- ordered Ge0.75Si0.25 (P2_1/m): LDA (remark: doubtful: it includes the strain energy of another functional's geometry) formation energy 0.03 eV/atom
- MoNi2Si3 (Pmc2_1), substitutional vanadium impurity at the Mo site, sublattice concentration 1/4: PBEsol energy of substitution 0.13 eV
- ZrTi2N3 (P-3m1): AM05 D(E) averaged from about 0.4 eV below to about 0.4 eV above E_F 0.379 states/eV per atom
- Mn2Zn5 (C2/c), (001) surface, film 10.2 angstroms in thickness: HSE06 (remark: not the ground state) D(E) averaged from about 0.2 eV below to about 0.2 eV above E_F 0.325 states/eV per atom, spin polarization near E_F -23.04 %, highest spin magnetic moment among all atomic sites 4.493 μ_B
- wolframite InNbO4, Fe_In defect, sublattice concentration 1/4: r2SCAN energy of substitution 0.93 eV
- Co4Cr3Ge4Mn (C2/m): PET-OMat-S (machine-learned potential) B_0 168 GPa
- Ag2Pt (P-3m1), (10-11) surface, film 4.6 angstroms in thickness: r²SCAN+SOC (remark: doubtful: it includes the strain energy of another functional's geometry) specific surface energy 1.49 J/m²
- AgCu3 (Imma), (001) surface, film 14.7 angstroms in thickness: r2SCAN specific surface energy 1.12 J/m²
- C3Ti2Zr (I4/mmm), (110) surface, film 8.9 angstroms in thickness: BEEF-vdW work function φ 4.31 eV
- BeHg5Te6 (Cm), (010) surface, 20.2 Å film: PBEsol specific surface energy 0.16 J/m²
- Ba3O9SrTa2 (P-3m1), Ni_Ta defect, sublattice concentration 1/4: r2SCAN energy of substitution 10.32 eV
- Al4AuPt (P4/mmm), Cd_Al defect, sublattice concentration 1/16: WC (remark: doubtful: it includes the strain energy of another functional's geometry) energy of substitution 0.99 eV
- HfZr5TiN7 (Cm), O substituting for N (site 6 of 7), 1 in 21: PBEsol energy of substitution -1.40 eV
- Al2AuGaLa, film, in (100) orientation,, ~9 Å slab cut parallel to {100} of the tetragonal parent structure, with Zn occupying the outermost Al sites: HSE06 calculated band gap 0.00 eV
- Ba2MgOSr (P4/mmm), Ca_Ba defect, sublattice concentration 1/12: HSE06 energy of substitution -0.08 eV
- pyrite-type O2Pb: LDA calculated band gap 0.00 eV; vs lab value: O2Pb (β, P42/mnm): optical gap = 1.7 eV
- RbAu3Si (R3), Ge substituting for Si, 1 in 7: HSE06 calculated widest band gap in the vicinity of the Fermi level 0.298 eV, calculated energy gap between occupied and unoccupied states 0.298 eV
- SnTi3 (Pm-3m), Na_Sn defect, sublattice concentration 1/8: vdW-DF-C09 D(E) averaged from about 0.4 eV below to about 0.4 eV above E_F 1.409 states/eV per atom
- C5GeSi6 (P-4m2), neutral Li_i defect, 48-site supercell: TM D(E) averaged from about 0.4 eV below to about 0.4 eV above E_F 0.100 states/eV per atom
- MgRh5Ti4 (P4/mmm), (110) surface, film 6.6 angstroms in thickness: HSE06 work function φ 4.42 eV
- Co7CrTa4 (Cm), two dopants in close proximity: PBEsol D(E) averaged from about 0.4 eV below to about 0.4 eV above E_F 1.323 states/eV per atom, pair interaction energy E_int (negative values indicate attraction) -0.012 eV
- A15 Nb3Sn (Pm-3n), Pd_Nb defect, sublattice concentration 1/24: PET-MAD-S 1.6 (machine-learned potential) energy of substitution 0.09 eV
- La2Cd2PSbO2 (P4mm), neutral Cd-on-Sb antisite, 32-atom cell: r²SCAN+D4 calculated energy gap between occupied and unoccupied states 0.000 eV
- ordered CdS0.25Se0.75 (Amm2), neutral S_i defect, 32-site supercell: r2SCAN calculated widest band gap in the vicinity of the Fermi level 1.047 eV, calculated energy gap between occupied and unoccupied states 1.047 eV